Simulation summary

When weberite-type Ag2Te2O7 ((001) plane strained biaxially by +1.5%, remaining dimensions unchanged) is calculated with MACE-MPA-0 (machine-learned potential), the strain energy is 5.339 meV per atom and the average of the two in-plane principal stresses (tension taken as positive) is 4.046 GPa.
We ran SevenNet-0 (machine-learned potential) on Co3Ni (I4/mmm) (-1% uniaxial strain along [110]) and found that its strain energy is 0.535 meV per atom and its uniaxial normal stress (compression negative) is -1.719 GPa.
We ran DFT-PBEsol on Ga2SeTe2 (Imm2) (+0.75% strain applied along the [100] axis) and found that its strain energy is 0.281 meV per atom and its uniaxial normal stress (compression negative) is 0.470 GPa.
When Sc5GaN6 (C2/m) (+2% (001) biaxial strain) is calculated with PET-MAD-S 1.6 (machine-learned potential), the strain energy is 12.46 meV per atom and the average of the two in-plane principal stresses (tension taken as positive) is 8.746 GPa.
When Ti2Co3NiAl10 (Amm2) (-0.8% strain applied along the [010] axis) is calculated with MACE-MPA-0 (machine-learned potential), the strain energy is 0.573 meV per atom and the uniaxial normal stress (compression negative) is -1.683 GPa.
When fergusonite LuNbO4 (C2/c) (-2% strain applied along the [010] axis) is calculated with r²SCAN+SOC, the strain energy is 3.315 meV per atom and the uniaxial normal stress (compression negative) is -4.556 GPa.
We ran DFT-r2SCAN on Ba3Ge2Si2 (Immm) ((001) plane strained biaxially by +2.25%, remaining dimensions unchanged) (remark: doubtful) and found that its strain energy is 8.518 meV per atom.
We ran PET-OMAD-S (machine-learned potential) on In2GaPBi2 (I-4m2) (strained +2.4% in shear between [001] and [110]) and found that its strain energy is 1.473 meV per atom and its τ_shear is 0.614 GPa.
When Cs2SiH6 (Fm-3m) (-1% strain applied along the [001] axis) is calculated with PET-OMAD-S (machine-learned potential), the strain energy is 0.106 meV per atom and the uniaxial normal stress (compression negative) is -0.193 GPa.
When YScO4 (Cm) (+1% (001) biaxial strain) is calculated with DFT-PBEsol, the strain energy is 1.649 meV per atom and the average of the two in-plane principal stresses (tension taken as positive) is 2.486 GPa.
We ran DFT-PBEsol on Pb5S2SeTe2 (I4mm) ((110) plane strained biaxially by +2.4%, remaining dimensions unchanged) and found that its strain energy is 10.15 meV per atom and its average of the two in-plane principal stresses (tension taken as positive) is 2.156 GPa.
We ran DFT-PBEsol on post-perovskite Fe2O3 (Cmcm) (+2.4% biaxial strain in the (010) plane) (remark: doubtful) and found that its strain energy is 10.40 meV per atom and its average of the two in-plane principal stresses (tension taken as positive) is 6.907 GPa.
We ran MACE-MPA-0 (machine-learned potential) on LaZn2GaAl (Imm2) ((001) plane strained biaxially by +1%, remaining dimensions unchanged) and found that its strain energy is 1.867 meV per atom and its average of the two in-plane principal stresses (tension taken as positive) is 1.460 GPa.
We ran PET-OMat-S (machine-learned potential) on Cd3Zn2Se3Te2 (Cm) (-1.5% strain applied along the [100] axis) and found that its strain energy is 1.217 meV per atom and its uniaxial normal stress (compression negative) is -0.850 GPa.
When RhCu2Al4 (Cmmm) (-2% (001) biaxial strain) is calculated with DFT-PBEsol (remark: doubtful), the strain energy is 10.21 meV per atom.
We ran PET-OMat-S (machine-learned potential) on Mn6GaGe (P4/mmm) (+2% (100) biaxial strain) and found that its strain energy is 3.076 meV per atom and its average of the two in-plane principal stresses (tension taken as positive) is 2.042 GPa.
We ran r²SCAN+SOC on AuBe5-type UNi5 (+4.5% (111) biaxial strain) and found that its strain energy is 47.43 meV per atom and its average of the two in-plane principal stresses (tension taken as positive) is 12.57 GPa.
We ran MEAM (force field) on Ni2Al3 (I4/mmm) (-1.2% strain applied along the [100] axis) and found that its strain energy is 0.101 meV per atom and its uniaxial normal stress (compression negative) is -0.275 GPa.
We ran DFT-PBEsol on MnPt9Au2 (P4/mmm) ((100) plane strained biaxially by +1.5%, remaining dimensions unchanged) (remark: doubtful) and found that its strain energy is 10.64 meV per atom.
When Ba2LaNbO6 (C2/m) (+1.5% uniaxial strain along [010]) is calculated with PET-MAD-S 1.6 (machine-learned potential), the strain energy is 1.511 meV per atom and the uniaxial normal stress (compression negative) is 1.990 GPa.
We ran DFT-PBEsol on CdHgZn2Te4 (Cm) ((001) plane strained biaxially by +1%, remaining dimensions unchanged) and found that its strain energy is 1.400 meV per atom and its average of the two in-plane principal stresses (tension taken as positive) is 0.979 GPa.
When Zn4Hg3Se3Te4 (R3m) (+1% (0001) biaxial strain) is calculated with SG4, the strain energy is 1.272 meV per atom and the average of the two in-plane principal stresses (tension taken as positive) is 0.783 GPa.
We ran PET-MAD-S 1.6+D3(BJ) (machine-learned potential) on Mg2CdZnTe4 (I-42m) (+1% (001) biaxial strain) and found that its strain energy is 0.752 meV per atom and its average of the two in-plane principal stresses (tension taken as positive) is 0.386 GPa.
We ran DFT-PBEsol on SiSn (F-43m) (+0.75% biaxial strain in the (111) plane) and found that its strain energy is 1.218 meV per atom and its average of the two in-plane principal stresses (tension taken as positive) is 1.033 GPa.
When LaTeO (Cmce) ((001) plane strained biaxially by +1.5%, remaining dimensions unchanged) is calculated with SevenNet-l3i5 (machine-learned potential), the strain energy is 4.920 meV per atom and the average of the two in-plane principal stresses (tension taken as positive) is 2.170 GPa.
When Sr2NiAuAl4 (Amm2) (-2% (001) biaxial strain) is calculated with DFT-r2SCAN (remark: doubtful), the strain energy is 8.598 meV per atom.
We ran PET-OMAD-S (machine-learned potential) on ZrRuSi (P-62m) (strained +2.4% in shear between [1-100] and [0001]) and found that its strain energy is 3.281 meV per atom and its τ_shear is 2.796 GPa.
We ran DFT-r2SCAN on MgZnGeSiAs4 (I-4) (-1.2% strain applied along the [110] axis) and found that its strain energy is 0.988 meV per atom and its uniaxial normal stress (compression negative) is -1.152 GPa.
When Nb7Mo (P4/mmm) ((110) plane strained biaxially by +1.5%, remaining dimensions unchanged) is calculated with DFT-PBEsol (remark: doubtful), the strain energy is 9.814 meV per atom.
We ran EAM (force field) on TaTiW4 (C2/m) (+0.8% strain applied along the [010] axis) and found that its strain energy is 0.879 meV per atom and its uniaxial normal stress (compression negative) is 2.139 GPa.
We ran SevenNet-0 (machine-learned potential) on Ta5Ru (Cmmm) (+1.5% shear strain between [010] and [100]) and found that its strain energy is 0.280 meV per atom and its τ_shear is 0.343 GPa.
We ran PET-OMAD-S (machine-learned potential) on Nb3Ru (Pm-3n) (+1% uniaxial deformation along [111], cell otherwise fixed) and found that its strain energy is 1.380 meV per atom and its uniaxial normal stress (compression negative) is 2.628 GPa.